Computed values

Compound, Case, Theory, Remark, Permeation transition-state energy relative to the gas phase [eV], Barrier to pass through the sheet from its physisorption well on the upper side [eV]
one CH4 molecule on free-standing monolayer h-BN with a ten-atom hole (two fused rings) whose 8 rim atoms each carry one H, "the relaxed defect's two sides differ, and one is called the upper", RPBE-D3(0) on r²SCAN+rVV10 geometries, "r2SCAN+rVV10 missed its lab check on the few such cases measured; partly strain, at r2SCAN+rVV10's lattice constant", 0.070, 0.28